Simulation summary

Calculations on the Ag₂HgGeTe₃S (001) surface [Cm, #8] with r2SCAN+rVV10 yield an E_surf of 0.36 J m-2.

With r²SCAN, we obtain for the Sc₆Cu₂O (111̄) surface [P2₁/c, #14] an E_surf of 1.58 J m-2.

With r²SCAN, we obtain for the MnGa₂F₆ (021) surface [Pnma, #62] (remark: perhaps lowered by a distortion) an E_surf of 0.36 J m-2.

Calculations on the Mn₃Co₄Ga (100) surface [Im3̄m, #229] with r²SCAN yield an E_surf of 2.05 J m-2.

With r²SCAN, we obtain for the Ti₂NbSi (130) surface [Cmcm, #63] an E_surf of 2.16 J m-2.

Calculations on the (001) surface of BaSr4U3O14 [Cmce] with r²SCAN yield an E_surf of 1.16 J m-2.

With r2SCAN+rVV10, we obtain for the Ag₂SnSe₃ (112) surface [Cc, #9] (remark: may be polar) an E_surf of 0.50 J m-2.

Calculations on the YPdGa₂ (021) surface [Cmcm, #63] with r2SCAN+rVV10 yield an E_surf of 1.64 J m-2.

With GGA-PBEsol, we obtain for the La₃Si (121) surface [Pnma, #62] (remark: perhaps lowered by a distortion) an E_surf of 0.97 J m-2.

With r²SCAN, we obtain for the Ti₆PtBi (210) surface [Pm3̄, #200] an E_surf of 1.75 J m-2.

With r2SCAN+U+rVV10, we obtain for the (010) surface of β-CrPO4 [Cmcm] an E_surf of 1.32 J m-2.

With r2SCAN+rVV10, we obtain for the Li₂PdSb (110) surface [F4̄3m, #216] an E_surf of 0.94 J m-2.

Calculations on the Ta₂W (001) surface [I4/mmm, #139] with r²SCAN yield an E_surf of 2.86 J m-2.

Calculations on the Ti₃SbH (211) surface [Pm3̄m, #221] with GGA-PBEsol yield an E_surf of 1.73 J m-2.

Calculations on the BaPd₂S₄ (001) surface [P2₁/m, #11] with r²SCAN yield an E_surf of 0.61 J m-2.

Calculations on the Na₂CdS₂ (321) surface [Ibam, #72] with r2SCAN+rVV10 yield an E_surf of 0.51 J m-2.